Within PBE, ordered Ga$_{0.5}$Al$_{0.5}$Sb in Pmc2$_1$ is found to have a minimum optical phonon frequency ω$_{min}$ at the Γ point (imaginary modes negative) of 42.06 1/cm.
2H-indium monoarsenide (under uniaxial strain of -1% in the [1$\bar{1}$00] direction) was studied in GFN1-xTB (tight binding), where its minimum optical phonon frequency ω$_{min}$ at the Γ point (imaginary modes negative) equals 12.29 1/cm.
Within PBE, InAgSr$_2$O$_4$ in P4/mmm (in the Ba$_2$AgInO$_4$ lattice) is found to have a minimum optical phonon frequency ω$_{min}$ at the Γ point (imaginary modes negative) of -99.19 1/cm.
wurtzite ZnO in P63mc (+1.6% uniaxial strain along [1-100]) was studied in PBE, where its minimum optical phonon frequency ω$_{min}$ at the Γ point (imaginary modes negative) equals 90.53 1/cm.